{"formula": "tetragonal ordered Sc0.625Al0.375N", "sg": "P4mm, no. 99", "case": "neutral vacancy on the nitrogen sublattice (V_N) (site 5 of 6), 32-atom cell", "xc": "optB88-vdW", "remark": "doubtful: the moment doesn't fit the electron count, so bands are partly filled on this k-mesh", "M_tot per cell [μB]": 0.554, "largest on-site spin moment [μB]": 0.074}
{"formula": "monoclinic LiCaAlN2", "sg": "P21/c, no. 14", "case": "silver-for-calcium substitution (Ag_Ca), 1 in 8", "xc": "DFT-PBEsol", "M_tot per cell [μB]": 0.993, "largest on-site spin moment [μB]": 0.208}
{"formula": "beta-CuCNS", "sg": "P63mc, no. 186", "case": "aluminum-for-copper substitution (Al_Cu), 1 in 18", "xc": "AM05", "M_tot per cell [μB]": 2, "largest on-site spin moment [μB]": 0.279}
{"formula": "monoclinic K2AcLaS4", "sg": "P2/m, no. 10", "case": "barium-for-lanthanum substitution (Ba_La), 1 in 4", "xc": "DFT (LDA)", "remark": "doubtful", "M_tot per cell [μB]": 0.000, "largest on-site spin moment [μB]": 0.000}